DFT results

Compound; Symmetry; Theory; Result
triclinic yttrium zirconium oxide Y₄Zr₃O₁₂; #2; DFT-r2SCAN; "avg. Bader vol. (Y) 12.3 Å^3; avg. Bader vol. (Zr) 10.4 Å^3; avg. Bader vol. (O) 14.3 Å^3"
orthorhombic neodymium ruthenium germanide Nd₂Ru₃Ge₅; #72; DFT-r2SCAN; "avg. Bader vol. (Nd) 18.8 Å^3; avg. Bader vol. (Ru) 19.1 Å^3; avg. Bader vol. (Ge) 17.3 Å^3"
La2GaP; Cmcm; r2SCAN+rVV10; "avg. Bader vol. (La) 24.8 Å^3; avg. Bader vol. (Ga) 29.7 Å^3; avg. Bader vol. (P) 33.8 Å^3"
Zr2GeC MAX phase; P63/mmc; DFT-r2SCAN; "avg. Bader vol. (Zr) 13.5 Å^3; avg. Bader vol. (Ge) 24.5 Å^3; avg. Bader vol. (C) 14.7 Å^3"